[optB88-vdW//r2SCAN+rVV10] bare TiN(100) surface, reaction Hf(OtBu)4 → C16H35HfO4* + H* (by C-H scission, with the H going to the surface's N; Hf(OtBu)4 = tetrakis(tert-butoxo)hafnium), 1.78 nm² cell (remark: r2SCAN+rVV10 missed its lab check on barriers): activation barrier from the adsorbed state = 1.39 eV, ETS − E(separated reactants) = -2.07 eV